With r2SCAN+rVV10, we obtain for layered perovskite Sr$_{4}$Ti$_{3}$O$_{10}$ (Ruddlesden-Popper) with 2 La in place of Sr and 2 Sc in place of Ti for every 2 formula units (stress-free P1 structure, lowest-energy arrangement identified) (remark: not checked against measurements; the Ruddlesden-Popper cell can't hold tilts that may lower it) an effective coordination number of La of 8.7, a largest displacement of La from its ideal site of 0.04 Å, a mean bond length of Sc of 2.068 Å, a shortest bond of Sc of 2.039 Å, an effective coordination number of Sc of 6 and a largest displacement of Sc from its ideal site of 0.10 Å.
Calculations on oxygen-deficient antipolar Pbca ZrO$_{2}$ with cation fractions of 6.25% La and 6.25% Sc compensated by vacancies at 3.12% of the oxygen positions (fully relaxed, single Zr$_{28}$La$_{2}$Sc$_{2}$O$_{62}$ SQS) with r2SCAN+rVV10 yield an effective coordination number of La of 6.2, a mean bond length of La of 2.399 Å, an effective coordination number of Zr of 6.6, a mean bond length of Zr of 2.141 Å, an effective coordination number of Sc of 6.8 and a mean bond length of Sc of 2.166 Å.
Calculations on non-polar orthorhombic (Pbcn) HfO2 with La on 6.25% of the cation sites and compensating vacancies on 1.56% of the O sites (clamped to the polar phase's (001) plane at -2% biaxial strain, in its own lowest orientation, one quasi-random Hf30La2O63 cell) with r2SCAN+rVV10 yield an effective coordination number of La of 6.0, a mean bond length of La of 2.378 Å, an effective coordination number of Hf of 5.7, a mean bond length of Hf of 2.074 Å, an effective coordination number of O of 2.8 and a mean bond length of O of 2.080 Å.
With r2SCAN+rVV10, we obtain for lanthanum-doped ZrO$_{2}$, antipolar orthorhombic phase (Pbca), 6.25% of cation sites doped, 1.56% of oxygen sites vacant as compensation (on a (111) polar-phase template at -1% epitaxial strain, in its own energetically favored orientation, one Zr$_{30}$La$_{2}$O$_{63}$ quasirandom configuration) an effective coordination number of La of 6.5, a mean bond length of La of 2.380 Å, an effective coordination number of Zr of 6.7, a mean bond length of Zr of 2.142 Å, an effective coordination number of O of 3.4 and a mean bond length of O of 2.145 Å.